Calculations on methoxo(methyl)bis(methylcyclopentadienyl)hafnium adsorbed on a full inhibitor layer of butylphosphonic acid (bound by BuPO3H2 → PC4H10O3* + ½ H2; 5.4 per nm²), less one molecule per cell, on bare Cu(111) (1.48 nm² cell) with transition-state theory on r2SCAN+rVV10 (remark: not checked against measurements; the reference layer relaxed to a lower form; with estimated vibrations) yield a log10[k_des,mol (s⁻¹)] at 150 °C of 12.8. With transition-state theory on rev-vdW-DF2//r2SCAN+rVV10, we obtain for tetrakis(dimethylamido)titanium adsorbed on a full inhibitor layer of acetic acid (bound by AcOH + OH* → C2H3O2* + H2O; 3.4 per nm²), less one molecule per cell, on amorphous SiO2 with 4.1 OH/nm² (1.45 nm² surface unit cell) (remark: not checked against measurements; one patch of a glass that a learned potential made; the slab has a lower form; with estimated vibrations) a log10[k_des,mol (s⁻¹)] at 150 °C of 11.8. Calculations on butanethiol adsorbed on Ge(100)-(2×1):H with one H per dimer atom (1.28 nm² surface unit cell) with transition-state theory on optB88-vdW//r2SCAN+rVV10 (remark: not checked against measurements) yield a log10[k_des,mol (s⁻¹)] at 150 °C of 11.9 and a log10[k_des,mol (s⁻¹)] at 250 °C of 12.8. Calculations on H2 adsorbed on β-Si3N4(0001) with 6.0 OH and 6.0 NH per nm², carrying the product of Ru(dmbd)(CO)3 → Ru(dmbd)(CO)2* + CO (1.50 nm² surface unit cell) with transition-state theory on rev-vdW-DF2//r2SCAN+rVV10 (remark: not checked against measurements; the slab has a lower form) yield a log10[k_des,mol (s⁻¹)] at 150 °C of 12.9, a log10[k_des,mol (s⁻¹)] at 250 °C of 12.8, a log10[k_des,mol (s⁻¹)] at 350 °C of 12.8 and a log10[k_des,mol (s⁻¹)] at 450 °C of 12.8.